Calculated properties

According to r2SCAN+rVV10, from the optical spectrum, BaZnBi2 in I4/mmm, no. 139 has a plasma frequency ω_p of the free electrons of 3.68 eV.
According to r2SCAN, from the optical spectrum, Y4Ge2N in I4/mmm has a plasma frequency ω_p of the free electrons of 2.59 eV.
At the r2SCAN, from the optical spectrum level, Li3Ni4TiO8 in C2/m, no. 12 shows a plasma frequency ω_p of the free electrons of 1.31 eV.
At the r2SCAN, from the optical spectrum level, PbHgSe in Cmme, no. 67 (wavelength: 555, thickness: 200) shows a plasma frequency ω_p of the free electrons of 3.21 eV.
At the r2SCAN, from the optical spectrum level, Ti2NbGe2 in P4/mbm shows a plasma frequency ω_p of the free electrons of 3.38 eV.
According to r2SCAN, from the optical spectrum, MnNb3S6 in P6322, no. 182 has a plasma frequency ω_p of the free electrons of 2.11 eV.
According to PBEsol, from the optical spectrum, SrY2O2 in I4/mmm (wavelength: 1550, thickness: 10) has a plasma frequency ω_p of the free electrons of 2.57 eV.
At the r2SCAN, from the optical spectrum level, FeB-type MnB in Pnma, no. 62 shows a plasma frequency ω_p of the free electrons of 2.78 eV.
At the r2SCAN, from the optical spectrum level, Li4Pd3 in I4/mmm, no. 139 shows a plasma frequency ω_p of the free electrons of 6.71 eV.
At the r2SCAN, from the optical spectrum level, Nd3ZnO in Cmcm, no. 63 shows a plasma frequency ω_p of the free electrons of 2.75 eV.
According to r2SCAN+rVV10, from the optical spectrum, NaCd3 in Fm-3m, no. 225 has a plasma frequency ω_p of the free electrons of 7.65 eV.
At the r2SCAN, from the optical spectrum level, Sr3PtZn3 in Imm2, no. 44 shows a plasma frequency ω_p of the free electrons of 4.08 eV.